compound; system; functional; remark; result
O-deficient site (V_O) with added F close to the a-HfO2/a-SiO2 interface; distance from interface 1 into the amorphous HfO2: 2.7 Å; HISS; "one site in one model; includes a wider rearrangement of the stack; not checked against measurements"; F binding energy with EF at the conduction band edge of a-HfO2 (free-atom reference, positive = bound) 7.28 eV
normal C–C bond with one extra F close to the SiO2/4H-SiC interface on the polar faces (model 4); 1.1 Å from the SiO2/4H-SiC(0001) Si-face interface (interface 1), on the 4H-SiC side; HSE06; "one site in one model; the passivant doesn't stay bonded at the defect; its depth differs with its charge; not checked against measurements"; "F binding energy at fixed charge state q = -1 (free-atom reference, positive = bound) 5.11 eV; energy released on binding a free F atom with the Fermi level in the middle of the 4H-SiC band gap 2.32 eV; F binding energy relative to the gas-phase atom (positive when bound, electron chemical potential at the 4H-SiC CBM) 3.89 eV"